First-principles data

| Crystal | Space group | Case | Functional | Work function Φ [eV] |
|---|---|---|---|---|
| Y4BiS2 | Cmcm | (023) surface | r2SCAN+rVV10 | 3.20 |
| Ti2Al5Ge (111) | P-4m2, No. 115 | - | r²SCAN | 4.19 |
| ScZr2Ni2 (10-1) | C2/m, No. 12 | NM calculation | r²SCAN | 3.16 |
| ZrTe3 (001) | P2_1/m, No. 11 | - | r2SCAN+rVV10 | 5.01 |
| TiNiSi-type MnNiSi (210) | - | - | r²SCAN | 4.86 |
| HfW2B4 (114) | Immm, No. 71 | - | r²SCAN | 3.95 |
| RhPdP (011) | Pnma, No. 62 | - | r²SCAN | 4.67 |
| Li6Bi7Te14 | R-3 | (2-1-13) surface | r2SCAN+rVV10 | 5.18 |